First-principles data

We ran revTPSS on LiVPO5 (space group Aem2) and found that its largest spin moment on one atom is 0.982 μB.
We ran HSE06+D3(BJ) on cubic CuZrF6 (remark: doubtful: the run may have ended in a false, metastable or unconverged electronic or spin state) and found that its largest spin moment on one atom is 0.824 μB.
When MnRhAsO (space group Pmmn) (spins up-up-down-down) is calculated with HSE06 hybrid DFT, the largest spin moment on one atom is 4.288 μB.
We ran LDA+U on strontium manganese fluoride (SrMn2F6) (space group P-31m) and found that its largest spin moment on one atom is 4.648 μB.
When Ca2CoZnO2S2 (space group P3m1) is calculated with HSE06 hybrid DFT, the largest spin moment on one atom is 2.573 μB and the median energy of the optical transitions is 8.374 eV.
When manganese sulfide (Mn2S3) (space group R-3c) ((0001)-plane biaxial strain: -1.5%) is calculated with HSE06 hybrid DFT, the largest spin moment on one atom is 3.423 μB.
We ran mBEEF on AmOCl (space group P4/nmm) (under uniaxial strain of +1.5% in the [110] direction) and found that its largest spin moment on one atom is 6.141 μB.
When the Rh-Mn-In compound Rh2MnIn (space group P4/mmm) (magnetic ordering: UUD) is calculated with optPBE-vdW, the largest spin moment on one atom is 3.690 μB and the energy relative to the parallel start is 22.66 meV per Mn atom.
We ran r2SCAN+rVV10 on C4H24Cl2N8NiO8S4 (space group P-1) and found that its largest spin moment on one atom is 1.602 μB.
We ran HSE06 hybrid DFT on Ba3NiN2O (space group P4/mmm) and found that its largest spin moment on one atom is 1.183 μB.
We ran HISS on Sc8Mn3SnN2 (space group Amm2) and found that its largest spin moment on one atom is 4.497 μB.
When Sr2CuSb2O8 (space group C2/m) (keeping the Sr2CuP2O8 lattice) is calculated with DFT (PBEsol), the largest spin moment on one atom is 0.559 μB and the median energy of the optical transitions is 7.276 eV.
We ran HSEsol on magnesium chromium oxide (MgCr5O8) (space group F-43m) and found that its largest spin moment on one atom is 3.587 μB.
When barium manganese fluoride (BaMn2F6) (space group P-31m) (magnetic ordering: UUD) is calculated with mBEEF, the largest spin moment on one atom is 4.642 μB and the energy relative to the parallel start is -0.061 meV per Mn atom.
We ran PBEsol0 on potassium iron oxide (K6Fe2O5) (space group Cm) (under uniaxial strain of +1.6% in the [001] direction) (remark: doubtful: the result may owe much to the strain of another method's geometry) and found that its largest spin moment on one atom is 3.570 μB.
We ran MS1 on barium iridium zinc oxide (Ba2IrZnO6) (space group Fm-3m) and found that its largest spin moment on one atom is 1.504 μB.
When InGaCrAlO6 (space group R3) (spins 120° spiral) is calculated with r2SCAN meta-GGA, the largest spin moment on one atom is 2.396 μB and the energy relative to the parallel start is -0.582 meV per Cr atom.
When CrSeBr (space group C2/m) (spins parallel) is calculated with HSE06 hybrid DFT, the largest spin moment on one atom is 3.269 μB.
When CrZr2NbN4 (space group I-4m2) (spins alternating (101) planes) is calculated with HSE06 hybrid DFT, the largest spin moment on one atom is 3.154 μB.
We ran AM05 on rubidium iron oxide (Rb2FeO4) (space group Cmcm) (magnetic ordering: ferromagnetic) and found that its largest spin moment on one atom is 1.297 μB.
We ran SCAN on bismuth iron oxide (BiFeO3) (space group P4mm) (under uniaxial strain of +1.5% in the [100] direction) and found that its largest spin moment on one atom is 3.946 μB. Experimentally, unstrained BiFeO3 (perovskite, R3c) has an ordered moment of 3.7 μB (for Fe, neutron diffraction).
When BaSrCrNbO6 (space group F-43m) (ferromagnetic (111) planes stacked antiferromagnetically) is calculated with HSE06 hybrid DFT, the largest spin moment on one atom is 2.807 μB.
We ran r2SCAN meta-GGA on rubidium potassium manganese fluoride (RbKMnF6) (space group F-43m) (moments aligned in the same direction) and found that its largest spin moment on one atom is 2.780 μB.
When Cu2MnSiS3Se (space group Cm) (at 2.5 GPa) is calculated with DFT (PBEsol), the largest spin moment on one atom is 4.075 μB.